First-principles data

Within r2SCAN+rVV10, a W atom (in Cl4W; bonded to 4 Cl, and to 2 O of the surface) of the adsorbed product of the step O-H* + O-WCl5* → (O)2WCl4* + HCl (earlier: WCl6 binds at O-H and loses Cl as HCl) on amorphous SiO2 surface with OH at an areal density of 4.1 nm⁻² (areal coverage of 0.69 per square nanometer) (remark: one small patch, and a learned potential made the glass; the surface is metastable, as it has a lower form; the product may have lower forms) is found to have a distance from W to its nearest bonded Cl neighbour of 2.29 Å, a W-Cl bond length (max) of 2.35 Å, a shortest W–O bond length to the surface of 1.87 Å, a d_max(W–O_surf) of 1.89 Å and a height relative to the topmost heavy atom of the surface before adsorption of 0.4 Å.